Computed values

We ran HSE06 + Boltzmann transport with a constant mean free path on hexagonal AlPtZr [#190] (at the r2SCAN equilibrium geometry) (remark: the same calculation in r2SCAN missed its lab check; so anisotropic that a polycrystal's value can lie far from the mean) and found that its ordinary low-field Hall coefficient RH for B ∥ a at 295 K (negative for electrons) is 4.72 ×10⁻¹⁰ m³/C, its low-field ordinary Hall coefficient RH at 295 K for B ∥ c is 14.5 ×10⁻¹⁰ m³/C and its ordinary Hall coefficient R0 in the weak-field limit at 295 K, averaged over directions (negative for electron-like carriers) is 7.97 ×10⁻¹⁰ m³/C.